Computed values

According to r²SCAN+rVV10, CuTaPS5 in P-1 has a Cu 3d PDOS per atom integrated over occupied states of 9.6, a VBM-referenced center of mass of the occupied Cu 3d partial DOS of -3.20 eV, a Ta 5d PDOS per atom integrated over occupied states of 3.8, a VBM-referenced center of mass of the occupied Ta 5d partial DOS of -3.64 eV, a P 3p PDOS per atom integrated over occupied states of 2.8 and a S 3p PDOS per atom integrated over occupied states of 4.5.

According to r2SCAN meta-GGA, LaNiPdGa2 in P4/nmm has a La 5d PDOS per atom integrated over occupied states of 2.1, a La 5d-band center vs. E_F (occupied states) of -2.52 eV, a La 4f PDOS per atom integrated over occupied states of 0.2, a La 4f-band center vs. E_F (occupied states) of -1.71 eV, a Ni 3d PDOS per atom integrated over occupied states of 8.9 and a Ni 3d-band center vs. E_F (occupied states) of -1.80 eV.

At the r2SCAN meta-GGA level, LaTaB4 in P6/mmm shows a B 2p PDOS per atom integrated over occupied states of 2.4 and a B 2p-band center vs. E_F (occupied states) of -4.86 eV.

According to r²SCAN+rVV10, K2AgPbBr5 in Cmc2_1 has a Pb 6p PDOS per atom integrated over occupied states of 1.4, a Br 4p PDOS per atom integrated over occupied states of 5.6 and a VBM-referenced center of mass of the occupied Br 4p partial DOS of -2.08 eV.

At the r²SCAN+rVV10 level, C38H32As2 in C2 shows a C 2p PDOS per atom integrated over occupied states of 3.1, a VBM-referenced center of mass of the occupied C 2p partial DOS of -4.93 eV, a H 1s PDOS per atom integrated over occupied states of 0.7, a VBM-referenced center of mass of the occupied H 1s partial DOS of -5.56 eV, an As 4s PDOS per atom integrated over occupied states of 1.5 and a VBM-referenced center of mass of the occupied As 4s partial DOS of -8.81 eV.

According to r2SCAN meta-GGA, LiSr2(CN2)Br3 in Fd-3m has a C 2p PDOS per atom integrated over occupied states of 1.9, a VBM-referenced center of mass of the occupied C 2p partial DOS of -4.27 eV, a N 2p PDOS per atom integrated over occupied states of 4.1, a VBM-referenced center of mass of the occupied N 2p partial DOS of -2.36 eV, a Br 4p PDOS per atom integrated over occupied states of 5.7 and a VBM-referenced center of mass of the occupied Br 4p partial DOS of -1.86 eV.

At the r2SCAN meta-GGA level, Zr2Pt4Zn3 in C2/m shows a Zr 4d PDOS per atom integrated over occupied states of 3.3, a Zr 4d-band center vs. E_F (occupied states) of -3.35 eV, a Pt 5d PDOS per atom integrated over occupied states of 9.0, a Pt 5d-band center vs. E_F (occupied states) of -3.96 eV, a Zn 3d PDOS per atom integrated over occupied states of 9.9 and a Zn 3d-band center vs. E_F (occupied states) of -7.82 eV.

At the r2SCAN meta-GGA level, Y8NSe3S3 in R-3m shows an Y 4d PDOS per atom integrated over occupied states of 2.0, an Y 4d-band center vs. E_F (occupied states) of -2.92 eV, a N 2p PDOS per atom integrated over occupied states of 4.1, a N 2p-band center vs. E_F (occupied states) of -4.02 eV, a Se 4p PDOS per atom integrated over occupied states of 4.6 and a Se 4p-band center vs. E_F (occupied states) of -4.86 eV.